compound  space group  system  theory  remark  result
substitutional platinum on an molybdenum site in a-Mo2C  -  arithmetic mean over sites  PBEsol on r²SCAN geometries  not checked against measurements; a learned potential made the glass; some hops differ from the host atom's; sites were chosen for an easy hop of the host's atom  binding energy to a neighbouring Mo vacancy (positive if they attract) 0.46 eV; activation energy of the vacancy hop relative to Mo's own (barrier difference less binding) -0.53 eV
clean W(110) surface  -  surface W atom (bonded to H and 10 W, and to Si of the adsorbate; level with the adsorbate-free surface's top heavy atom; one of 3 alike) beside the adsorbed product of the step SiH3* → SiH2* + H* (earlier: SiH4 dissociates at its bond to H), adsorbed at an areal density of 0.88/nm²  r²SCAN ΔSCF on r²SCAN+rVV10 geometries  its lab check passed, but had no case like this; the product may have lower forms  core-level W 4f7/2 binding energy (from the Fermi level, calibrated to one measured line) 31.17 eV; core-level W 4f7/2 binding-energy shift (relative to the substrate's own line) -0.22 eV; initial-state part of the W 4f7/2 shift (relative to the substrate's own line) -0.11 eV; final-state (screening) part of the W 4f7/2 shift (relative to the substrate's own line) -0.11 eV
rutile GeO2  P42/mnm  Tc on Ge's site, net spin 3 μB at charge 0 and 2 μB at charge -1  HISS  such barriers missed their lab check, and real ones can be far lower  classical capture barrier from the configuration-coordinate curves (electron capture at charge 0) 0.01 eV; Marcus capture barrier (electron capture at charge 0) 0.01 eV
rutile TiO2 supercell (16 formula units) containing 1 interstitial Li plus 1 Y substituting for Ti  -  lowest-energy arrangement identified, zero stress, space group P1, ideal rutile cell setting with a ≤ b  r²SCAN+rVV10  not checked against measurements; the rutile cell can't hold a distortion that may lower it; undoped rutile TiO2 comes out much too soft; includes local shifts around the defects  mean polar displacement of Ti along a 0.011 Å; mean polar displacement of Ti along b 0.015 Å; mean polar displacement of Ti along c 0.008 Å; ionic polarization from formal charges 4.1 μC/cm²
wurtzite ZnO  P63mc  N on O's site, charge +1, 2 unpaired electrons, no free-carrier scattering, 1e20 defects/cm³  HSE06 (partly with r²SCAN force constants) + T-matrix and Boltzmann transport  the same calculation in r2SCAN missed its lab check on dopants that give free carriers; the defect's scattering is probably a little low; leaves out scattering by the defect's spin or reorientation; from a small supercell, whose images affect the defect strongly  lattice thermal conductivity at 300 K (perpendicular to c) 23.3 W/(m K); lattice thermal conductivity at 300 K (along c) 27.7 W/(m K)
thermal Ni ALD on Ni(111) with Ni(iPr-dad)2 as the precursor and H2O2 as the co-reactant  -  doses: 10 Pa for 2 s then 100 Pa for 10 s, with 5 s purges, iPr-dad: 1,4-diisopropyl-1,4-diazabutadiene  a mean-field microkinetic model on rev-vdW-DF2 (worse than guessing on published processes)  this model missed its lab check; may miss an oxide, with no Hubbard U; the model has no sink for the precursor's carbon, so any that stays limits growth; self-limited growth  net Ni growth per cycle (400 °C) 1.6 atoms/nm²
clean Ir(111) surface  -  band of the C-H stretch of CH3 bonded to C (the higher in wavenumber of 2 such; one mode per cell) at the reacting site after the step Pt(MeCp)Me3 → Pt(MeCp)Me2* + Me*, supercell cross-section 1.0 nm²  PBEsol  other bonds also changed, which the equation doesn't show; the product may have lower forms  mean length of the stretching bonds 1.103 Å
hydrogenated amorphous silicon carbonitride (SiCN:H) with 21% H (modelled as Si46N32C26H28)  -  reaction Si-N + H2 → Si-H + H-N of one molecule with one Si-N bond, at one 1.84 Å bond picked for a low product, with the attacked Si bonded to 1 N and 3 C, and the leaving N to 3 Si at angles of 84° and 132° to the bond, in the product  r²SCAN+rVV10  the glass is a bond-switching model  Bader charge of the attacked Si 2.72 e; Bader charge of the leaving N -1.95 e; Bader charge of the molecule's attacking H -0.66 e; Bader charge of the transferred H 0.43 e
polar orthorhombic HfO2 (space group 29) with cation-site Sc at 12.5% and compensating O vacancies on 3.12% of the O sublattice  -  epitaxially strained to the (111) plane of the polar phase at 0% biaxial strain, in its own lowest-energy orientation, single Hf28Sc4O62 SQS  r²SCAN+rVV10  -  mean Bader charge of Sc 2.12 e; mean Bader charge of Hf 2.72 e; mean Bader charge of O -1.37 e
a free-standing (110) film of 6 cation layers cut from rutile (P42/mnm) TiO2  -  2×1 cell, bare, doped with 1 Al for Ti and 1 F for O per 38 Å² cell, dopants in the second cation layer  r²SCAN+rVV10  not checked against measurements; the k-mesh can miss a band edge  ionisation energy (face near the dopants) 7.47 eV; ionisation energy (far face) 7.57 eV; electron affinity (face near the dopants) 5.20 eV; electron affinity (far face) 5.29 eV; theoretical band gap (counting any surface states) 2.27 eV
amorphous Ga2O3 (a-Ga2O3)  -  Ga atom (bonded to 4 O; 3.60 Å from the defect) at an O vacancy (charge 0; the missing O was bonded to 3 Ga; nearest metals Ga at 1.6 Å, Ga at 1.8 Å, Ga at 2.1 Å, Ga at 3.1 Å and Ga at 3.3 Å)  HSE06 on r²SCAN geometries  such values missed their lab check; a learned potential made the glass  quadrupole coupling C_Q of ⁷¹Ga 21.6 MHz
reactant-complex minimum on the gas-phase potential energy surface for the protolysis IrF6 + (CH3)2NNH2 → Ir(CH3N(CH3)NH)F5 + HF  -  quartet electronic state  PW6B95-D3(BJ)//ωB97X-D3(BJ)  not checked against measurements; strong spin-orbit coupling is left out  enthalpy at 298 K relative to the separated reactants -229.8 kJ/mol
gaseous SnH3(iPr)  -  name: trihydrido(isopropyl)tin  binary-encounter-Bethe (BEB) theory on G0W0 levels//ωB97X-D3(BJ)  not checked against measurements  electron-impact ionization rate coefficient (Maxwellian electrons, kT = 2 eV) 3.5e-16 m³/s; electron-impact ionization rate coefficient (Maxwellian electrons, kT = 3 eV) 3.1e-15 m³/s; electron-impact ionization rate coefficient (Maxwellian electrons, kT = 5 eV) 2.1e-14 m³/s; electron-impact ionization rate coefficient (Maxwellian electrons, kT = 10 eV) 1.1e-13 m³/s
tetragonal zirconium silicate (ZrSiO4)  No. 141  hydrogen–aluminum defect pair (H_{i}–Al_{Si}), charge 0, C1 symmetry, atom: the defect's H, with 1 O and 1 Zr as neighbours  r2SCAN  -  single-atom (Einstein) wavenumber (stiffest axis, with all other atoms held) 3280 cm-1; single-atom (Einstein) wavenumber (middle axis, with all other atoms held) 1124 cm-1; single-atom (Einstein) wavenumber (softest axis, with all other atoms held) 735 cm-1
wurtzite gallium nitride  -  indium–cadmium defect pair (InGa–CdGa), charge +1, spin 1, about C1 symmetry, nucleus: Ga with 4 N at 1.93 to 1.94 Å, 3.89 Å from the atom with the most spin  r²SCAN on HSE06 geometries  the isotropic part lacks core polarization; in a test radical the isotropic part was over 25% off the all-electron value  isotropic ⁶⁹Ga hyperfine coupling a -35.5 MHz; axial ⁶⁹Ga hyperfine coupling b (A∥ = a + 2b) 0.78 MHz
4H-silicon carbide  No. 186  magnesium–gallium defect pair (MgSi–GaSi), 4H polytype, charge 0, spin 3/2, on the hexagonal site of Si and the quasi-cubic site of Si, about Cs symmetry, nucleus: Si with 4 C at 1.82 to 1.89 Å, 1.82 Å from the atom with the most spin, mean of 2 alike  PBEsol on HSE06 geometries  the isotropic part lacks core polarization  isotropic ²⁹Si hyperfine coupling a 7.18 MHz; axial ²⁹Si hyperfine coupling b (A∥ = a + 2b) -0.48 MHz
monoclinic hafnium oxide  No. 14  silicon–carbon defect pair (SiHf–CO), charge -1, spin 1/2, on the O site with 4 Hf at a mean 2.20 Å, about C1 symmetry, nucleus: Hf with 6 O at 2.03 to 2.26 Å and 1 C at 2.38 Å, 2.38 Å from the atom with the most spin  PBEsol on HSE06 geometries  this charge is never the stable one  net spin on the atom (in its Voronoi cell) 0.054 electrons
elementary step SiHCl3* → SiHCl2* + Cl* on the Si termination of TaSi2(10-12) at 7.9 nm⁻² Br precoverage  -  cell cross-section 1.53 nm^2  harmonic transition-state theory on optB88-vdW//rev-vdW-DF2  the same calculation in rev-vdW-DF2 missed its lab check on clean surfaces' barriers; the layer has a lower arrangement that the search missed; the surface itself rearranges; the layer rearranges into a higher form than its reference, and a lower one may exist; may include a further rebuilding of the surface; only an estimate, as no saddle converged  log10 of the reaction probability per collision from the gas (300 °C, if the layer doesn't block it) -22.3
TaN(100) (cubic, clean, distorted)  -  Si atom (bonded to O and 3 C) of intact adsorbed SiMe3(OMe), adsorbed at an areal density of 0.65/nm²  PBEsol ΔSCF on r²SCAN+rVV10 geometries  its lab check passed, but had no case like this; the thin slab distorts; the surface is metastable, as it has a lower form; the slab is probably too thin, so it may be 0.4 eV off; at best metastable, as a reacted form is lower; the hole is probably overscreened in this small cell  core-level Si 2p3/2 binding energy (from the Fermi level, calibrated to one measured line) 102.58 eV
SiO2 on Si0.5Ge0.5(001) strained to Si  -  O atom (bonded to 2 Si at 1.64 to 1.65 Å with an angle of 134°; 2.5 Å from the defect's centre; 2.1 Å into the amorphous SiO2 from the interface) at an O vacancy (charge 0; 0.7 Å into the amorphous SiO2 from the interface) in a stack  HSE06 ΔSCF  atoms' shifts narrowly missed their lab check; one small model of the interface; the alloy is an ordered stand-in  core-level O 1s binding-energy shift (relative to the mean line inside the amorphous SiO2 without the defect) -0.52 eV
Sn-doped InAs (F-43m, 5.6×10²⁰ cm⁻³, 3.12% of As sites substituted)  -  periodic impurity array (q = 0), undoped r2SCAN+rVV10 latt. params., w/o SOC  HSE06 on r²SCAN geometries  this method missed its lab check  theoretical change in the band gap (undoped host with as many holes in jellium) -0.008 eV; rise of the absorption edge (undoped host with as many holes in jellium) 0.382 eV; optical effective mass (undoped host with as many holes in jellium) 0.449 m_e; unscreened plasma energy (undoped host with as many holes in jellium) 1.31 eV
added chlorine atom in amorphous Ru72B28  -  in one cell, at the highest saddle of the easiest endless path, with nearby atoms B 1.82, Ru 2.24, Ru 2.25, Ru 2.30, Ru 2.51, Ru 2.76, Ru 2.79, Ru 2.87 Å away  r2SCAN  a learned potential made the glass  Bader charge of Cl -0.80 e; rough partial volume of Cl 15.4 Å³; largest displacement of a host atom (one of B) 1.15 Å
Mg on Ga's site with added H near the interface of amorphous Al2O3 on β-Ga2O3(-201)  -  2.2 Å into β-Ga2O3 from interface 1  HISS  one site in one model; its depth differs with its charge; not checked against measurements  binding energy (positive if bound) relative to a free H atom (charge 0 before and after) 5.15 eV; binding energy (positive if bound) relative to a free H atom (Fermi level at the VBM of β-Ga2O3) 5.15 eV; binding energy (positive if bound) relative to a free H atom (Fermi level at mid-gap of β-Ga2O3) 4.00 eV; binding energy (positive if bound) relative to a free H atom (Fermi level at the CBM of β-Ga2O3) 1.32 eV
amorphous In-Ga-Zn oxide (In:Ga:Zn = 3:1:1)  -  O atom (of a hydroxyl; neighbours In at 2.27 Å (which has 5 O), In at 2.28 Å (5 O), In at 2.29 Å (6 O); H at 0.967 Å; 0.97 Å from the defect) at interstitial H (charge +1; as a hydroxyl; nearest metals In at 2.5 Å, Ga at 2.6 Å, In at 2.7 Å, In at 2.7 Å and In at 2.7 Å), 1 eV broadening, energy scale calibrated to ZnO's measured peak  LAK with a full core hole on r²SCAN geometries  such values missed their lab check; a learned potential made the glass  onset of the O K-edge absorption (where the cross-section reaches 0.25 Mb) 532.98 eV; centroid of the O K-edge absorption (over 528 to 548 eV) 539.21 eV; peak energy of the O K-edge absorption (1st of 3 peaks) 534.7 eV; peak energy of the O K-edge absorption (2nd of 3 peaks) 538.9 eV; peak energy of the O K-edge absorption (3rd of 3 peaks) 542.9 eV